{"formula": "YPd2Si (yttrium palladium silicide)", "sg": "#194", "case": "(10-10) slab, film thickness 11.0 Å", "xc": "r²SCAN", "remark": "doubtful", "density of states within about 0.2 eV of the Fermi level [states/eV per atom]": 0.526}
{"formula": "Pt2Pd3Zn2", "sg": "C2/m", "case": "(100) surface, 13.1 Å film", "xc": "GGA-PBEsol", "density of states within about 0.2 eV of the Fermi level [states/eV per atom]": 0.806}